Computed values

CH4 on CH-precovered Ru(0001) (13.8 CH/nm²), surface cell area 1.02 nm² by r²SCAN+rVV10//rev-vdW-DF2 (remark: the same calculation in rev-vdW-DF2 missed its lab check on clean surfaces) -> ΔE_ads (negative for stable adsorption) -0.17 eV, ΔΔE_ads vs. clean surface (positive = weaker binding) 0.01 eV
GaMe2(OiPr) adsorbed on α-cristobalite SiO2(101) with 4.9 single silanols per nm², coverage 0.61 per nm², intact by RPBE-D3//r²SCAN+rVV10 (remark: the same calculation in r2SCAN+rVV10 missed its lab check; counts from the monomer, though the vapour can be largely dimers) -> binding energy to the surface (negative if bound) -1.13 eV